thermal ALD of Al3Sc on Al/Sc-terminated Al3Sc(111) from Sc(Me-amd)Cp2, then Al(CH3)2Cl, then H2, doses: 10 Pa for 2 s then 100 Pa for 10 s then 100 Pa for 10 s, with 5 s purges, Me-amd: N,N'-dimethylacetamidinate
functional: a mean-field microkinetic model on rev-vdW-DF2 (worse than guessing on published processes)
remark: this model missed its lab check; the model has no sink for the precursor's carbon, so any that stays limits growth; saturation is unsure, as dense layers rebuild the surface; the cycles deposit an excess of the co-reactant's metal, with solid AlN favoured; the co-reactant alone keeps depositing its own metal
net growth per cycle of scandium at a deposition temperature of 400 °C: 0.00 atoms/nm²

thermal ALD of ScSi on Sc/Si-terminated ScSi(010) (axes c < a < b) from Sc(Me-amd)Cp2, then SiH3N(CH3)2, doses: 10 Pa for 2 s then 100 Pa for 10 s, with 5 s purges, Me-amd: N,N'-dimethylacetamidinate
functional: a mean-field microkinetic model on optB88-vdW//rev-vdW-DF2 (worse than guessing on published processes)
remark: this model missed its lab check; the model has no silicide that is richer in Si; the precursor already loosens a ligand as it lands; the model has no sink for the precursor's carbon, so any that stays limits growth; no growth of ScSi, with solid C favoured; that may be false, as this functional puts deposition too far uphill
net growth per cycle of scandium at a deposition temperature of 100 °C: 0.00 atoms/nm²
net growth per cycle of scandium at a deposition temperature of 200 °C: 0.00 atoms/nm²